First-principles data

1. ZnIn2SnN4 (space group Pm): DFT (r2SCAN) formation energy from the elements -0.05 eV per atom